Cu(100) (clean surface), ordered monolayer of the carboxylic acid C11H5F17O2 (R-COOH → RCOO* + ½ H2, R = 1H,1H,2H,2H-perfluorodecyl), 2.63 molecules/nm², 1 per cell by rev-vdW-DF2 (remark: this kind of calculation missed its lab check; such tilts were far too large) => chain tilt θ_t away from the perpendicular to the surface 51 deg